Calculated properties

reaction NiCp2(g) + 10 NH3(g) → Ni(s) + 10 HCN(g) + 15 H2(g) | ωB97M-V with measured sublimation enthalpies (remark: this method missed its lab check) | ΔH(298 K) of reaction 16.24 eV
reaction TiCpCl3(g) + 2 SiH3CH3(g) → TiSi2(s) + CpH(g) + 2 CH4(g) + 3 HCl(g) | ωB97M(2) with measured sublimation enthalpies and rev-vdW-DF2's formation energy of the solid (remark: the same calculation in ωB97M-V missed its lab check) | ΔH(298 K) of reaction 2.04 eV
reaction WOCl4(g) + 3 SiH(CH3)3(g) → W(s) + 5/2 SiCl(CH3)3(g) + 1/2 SiCl3CH3(g) + CO(g) + 3 H2(g) | ωB97M(2) with measured sublimation enthalpies (remark: the same calculation in ωB97M-V missed its lab check) | ΔH(298 K) of reaction -0.89 eV